DFT results

* (101) surface of α-cristobalite SiO2 with 4.9 Q³ silanols/nm², band of the antisymmetric Mo-Cl stretch of Cl bonded to Mo (the higher in wavenumber of 2 such; one mode per cell) at the reacting site after the step O-MoCl4* + SiH4 → O-MoHCl3* + SiH3Cl (earlier: MoCl5 binds at O-H and loses Cl as HCl), A_cell = 1.6 nm²: DFT (PBEsol) (remark: the product may have lower forms) ⟨d⟩ of the stretching bonds 2.263 Å